Calculated properties

compound	space group	system	functional	result
Ga1.958Dy0.042O3	C2/m, No. 12	chemically disordered alloy	r2SCAN meta-GGA	⟨d_NN(Ga–O)⟩ 1.94 Å; ⟨d_NN(Dy–O)⟩ 2.23 Å
Be0.625Zn0.375SiN2	Pna21	random alloy	r2SCAN meta-GGA	⟨d_NN(Be–N)⟩ 1.82 Å; ⟨d_NN(Zn–N)⟩ 1.98 Å
Ge0.976Zr0.024O2	P42/mnm, No. 136	chemically disordered alloy	r2SCAN meta-GGA	⟨d_NN(Ge–O)⟩ 1.89 Å; ⟨d_NN(Zr–O)⟩ 2.04 Å
Sr0.967Ag0.033O	Fm-3m, No. 225	chemically disordered alloy	r2SCAN meta-GGA	⟨d_NN(Sr–O)⟩ 2.57 Å; ⟨d_NN(Ag–O)⟩ 2.56 Å
HfS0.481Te1.519	P-3m1, No. 164	chemically disordered alloy	r2SCAN+rVV10	⟨d_NN(Hf–S)⟩ 2.54 Å; ⟨d_NN(Hf–Te)⟩ 2.88 Å
In0.208Lu1.792O3	Ia-3, No. 206	chemically disordered alloy	r2SCAN meta-GGA	⟨d_NN(In–O)⟩ 2.21 Å; ⟨d_NN(Lu–O)⟩ 2.23 Å
Hf0.5Zr0.5B2	P6/mmm	random alloy	r2SCAN meta-GGA	⟨d_NN(Hf–B)⟩ 2.53 Å; ⟨d_NN(Zr–B)⟩ 2.53 Å
Zr2Si0.5Ir0.5	I4/mcm, No. 140	chemically disordered alloy	r2SCAN meta-GGA	⟨d_NN(Zr–Si)⟩ 2.82 Å; ⟨d_NN(Zr–Ir)⟩ 2.83 Å; mean separation between nearest-neighbor silicon atoms 2.74 Å; ⟨d_NN(Si–Ir)⟩ 2.71 Å; mean separation between nearest-neighbor iridium atoms 2.76 Å
Sr0.2Ca1.8CuO3	Immm, No. 71	chemically disordered alloy	r2SCAN meta-GGA	⟨d_NN(Sr–O)⟩ 2.52 Å; ⟨d_NN(Ca–O)⟩ 2.46 Å
Ti3Ga0.5Ge0.5C2	P63/mmc, No. 194	chemically disordered alloy	r2SCAN meta-GGA	⟨d_NN(Ti–Ga)⟩ 2.79 Å; ⟨d_NN(Ti–Ge)⟩ 2.78 Å; mean separation between nearest-neighbor gallium atoms 3.04 Å; ⟨d_NN(Ga–Ge)⟩ 3.08 Å; mean separation between nearest-neighbor germanium atoms 3.15 Å
MnAl0.25Ga0.75	P4/mmm	random alloy	r2SCAN meta-GGA	⟨d_NN(Mn–Al)⟩ 2.68 Å; ⟨d_NN(Mn–Ga)⟩ 2.68 Å; mean separation between nearest-neighbor aluminum atoms 2.76 Å; ⟨d_NN(Al–Ga)⟩ 2.76 Å; mean separation between nearest-neighbor gallium atoms 2.79 Å
Sc0.625Bi0.375VO4	I41/amd, No. 141	chemically disordered alloy	r2SCAN meta-GGA	⟨d_NN(Sc–O)⟩ 2.28 Å; ⟨d_NN(Bi–O)⟩ 2.41 Å
Mo0.75Ru0.25S2	R3m, No. 160	chemically disordered alloy	r2SCAN+rVV10	⟨d_NN(Mo–S)⟩ 2.41 Å; ⟨d_NN(Ru–S)⟩ 2.38 Å
CoAl0.733Zr0.267	Pm-3m, No. 221	chemically disordered alloy	r2SCAN meta-GGA	⟨d_NN(Co–Al)⟩ 2.53 Å; ⟨d_NN(Co–Zr)⟩ 2.60 Å
ZnSe0.745S0.255	F-43m	random alloy	r2SCAN meta-GGA	⟨d_NN(Zn–Se)⟩ 2.45 Å; ⟨d_NN(Zn–S)⟩ 2.35 Å
Ba0.369Ca0.631O	Fm-3m	random alloy	r2SCAN meta-GGA	⟨d_NN(Ba–O)⟩ 2.68 Å; ⟨d_NN(Ca–O)⟩ 2.49 Å
Ba1.5Ca0.5CuO3	Immm, No. 71	chemically disordered alloy	r2SCAN meta-GGA	⟨d_NN(Ba–O)⟩ 2.73 Å; ⟨d_NN(Ca–O)⟩ 2.57 Å
ZnTe0.756S0.244	F-43m, No. 216	chemically disordered alloy	r2SCAN+rVV10	⟨d_NN(Zn–Te)⟩ 2.62 Å; ⟨d_NN(Zn–S)⟩ 2.38 Å
SnS0.375Se0.625	Pnma, No. 62	chemically disordered alloy	r2SCAN+rVV10	⟨d_NN(Sn–S)⟩ 2.65 Å; ⟨d_NN(Sn–Se)⟩ 2.76 Å
Ni0.938Cu0.062O	Fm-3m	random alloy	r2SCAN+U	⟨d_NN(Ni–O)⟩ 2.09 Å; ⟨d_NN(Cu–O)⟩ 2.11 Å
Sr1.5Ca1.5SiO	Pnma, No. 62	chemically disordered alloy	r2SCAN+rVV10	⟨d_NN(Sr–O)⟩ 2.50 Å; ⟨d_NN(Ca–O)⟩ 2.39 Å
Cu0.125Ag0.875AlS2	I-42d, No. 122	chemically disordered alloy	r2SCAN meta-GGA	⟨d_NN(Cu–S)⟩ 2.36 Å; ⟨d_NN(Ag–S)⟩ 2.56 Å
Ru0.5Fe0.5Si	Pm-3m	random alloy	r2SCAN meta-GGA	⟨d_NN(Ru–Si)⟩ 2.48 Å; ⟨d_NN(Fe–Si)⟩ 2.43 Å
Zr0.5Y0.5B12	Fm-3m, No. 225	chemically disordered alloy	r2SCAN meta-GGA	⟨d_NN(Zr–B)⟩ 2.76 Å; ⟨d_NN(Y–B)⟩ 2.77 Å